Calculated properties

HISS run on a Si vacancy with added H near the interface of Si4O5N2 on Si(001), 1.0 Å into the Si from interface 1 (remark: one site in one model; the defect moves or rebonds away from this site; not checked against measurements) finished: dissociation energy for release of a free H atom, defect charge q = 0 in both initial and final states = 3.49 eV, binding energy relative to an isolated H atom with the Fermi level at the Si conduction band minimum (positive = bound) = 3.57 eV